Simulation summary

According to DFT (PBEsol), intermetallic Ag5In2Sn in #139 has an atomic volume of 19.1 A^3/atom.
At the DFT (r2SCAN) level, Ni2SiO4 in Fd-3m (-0.5% uniaxial strain along [111]) shows a magnetization M of 0.57 μB/atom.
At the DFT (LDA) level, C6H4N2Se in #14 (at 6 GPa) (remark: doubtful: the result may have an error that comes from the set-up or the analysis) shows a CBM effective mass of 2.83 mₑ.
According to vdW-DF2, strontium calcium tungsten nitride (SrCa2WN4) in #31 (remark: doubtful) has an orientationally averaged effective hole mass (harmonic average) of 1.956 mₑ.
At the HSE12+SOC level, intermetallic Au2AgSn in #160 shows a density of electronic states g(E) within roughly 0.2 eV on either side of the Fermi level of 0.245 states/eV per atom.
According to r2SCAN+rVV10, intermetallic Fe10CoPd in #12 (under uniaxial strain of -2% in the [010] direction) has a density of electronic states g(E) within roughly 0.4 eV on either side of the Fermi level of 0.531 states/eV per atom, a spin polarization near the Fermi level of -51.39 % and a largest single-site spin moment (m_max) of 3.015 Bohr magnetons.
According to DFT (r2SCAN), yttrium molybdenum oxide (Y5Mo2O12) in #12 (ε = +3% along [100], all other strain components zero) has an average nearest-neighbor distance of 2.122 Å, a min. Mo–1NN distance of 1.935 Å and a maximum first-shell bond length around molybdenum of 2.119 Å.
According to MACE-MPA-0 (machine-learned potential), ZrIrGa5 in P4/mmm (+2% biaxial strain in the (001) plane) has an elastic strain energy of 6.652 meV/atom and an average in-plane normal stress (+ tensile, − compressive) of 2.967 GPa.
At the DFT (PBEsol) level, niobium zinc germanide (NbZn2Ge) in #123 shows an E_form of -0.14 eV per atom.
According to vdW-DF2, hafnium scandium nitride (Hf2ScN) in #160 has an E_form of -0.81 eV per atom.
According to MS-B86bl, intermetallic Nb3Ru5Ni4 in #47 ((100) biaxial strain, ε = -3%) has a density of electronic states g(E) within roughly 0.4 eV on either side of the Fermi level of 0.757 states/eV per atom.
At the rVV10 level, Sn3PtSSe7 in #8 shows a min. optical phonon freq. at Γ (imag. as negative) of 25.72 1/cm.
According to TM, lead tin mercury selenide (PbSn2HgSe4) in #65 (remark: doubtful: it includes the strain energy of another functional's geometry) has a relative energy E_rel (reference: P2/m ordering) of -2.421 meV/atom.
According to hybrid DFT (HSE06), RhPdAs in P4/nmm (+1.6% uniaxial strain along [100]) has a density of electronic states g(E) within roughly 0.2 eV on either side of the Fermi level of 0.129 states/eV per atom, an elastic strain energy of 1.802 meV/atom and an axial stress under uniaxial loading (tensile positive) of 2.333 GPa.
According to DFT (r2SCAN), HfTi2C2 in P3m1 has an atomic volume of 13.3 A^3/atom.
At the DFT (PBEsol) level, uranium palladium arsenide (UPdAs2) in #129 shows a volumetric mass density of 11.31 g/cc, an average nearest-neighbor distance of 2.742 Å, a lattice constant a of 3.944 Å, a lattice parameter c of 9.326 Å and an average As-site bond length (first coordination sphere) of 2.799 Å.
According to DD-PBE0, SrAg2SeTe in #156 ((10-10) biaxial strain, ε = +3%) has a theoretical energy gap of 0.94 eV.
At the PET-OMat-S (machine-learned potential) level, CsMg3ZnSbAs2 in #25 shows an E_form of -0.50 eV per atom.
According to mBEEF, HfTiMoS6 in R3 (remark: doubtful: it includes the strain energy of another functional's geometry) has an E_form of -1.16 eV per atom.
According to DFT (r2SCAN), SrIn2SnO6 in R-3 (+1% biaxial strain in the (0001) plane) has an elastic strain energy of 2.651 meV/atom and an average in-plane normal stress (+ tensile, − compressive) of 2.933 GPa.
According to MS-PBEl, platinum nickel silicide (PtNi2Si) in #119 (at the lattice parameters of PtNi2Ga) has a density of electronic states g(E) within roughly 0.2 eV on either side of the Fermi level of 0.767 states/eV per atom, a ⟨vF⟩ of 3.334 10⁵ m/s and a largest single-site spin moment (m_max) of 0.001 Bohr magnetons.
At the r2SCAN+D3(BJ) level, WSI4 in P-1 shows a volumetric mass density of 5.772 g/cc, an average nearest-neighbor distance of 2.499 Å, a lattice constant a of 7.142 Å, a length of lattice vector b of 7.494 Å, a lattice parameter c of 8.499 Å and an average I-site bond length (first coordination sphere) of 2.707 Å.
According to DFT (PBEsol), hafnium titanium tantalum silicide (HfTiTa2Si8) in #3 has an atomic volume of 14.6 A^3/atom.
At the PET-OMAD-S (machine-learned potential) level, Be2Zn3S4Te in #160 shows an atomic volume of 18.8 A^3/atom.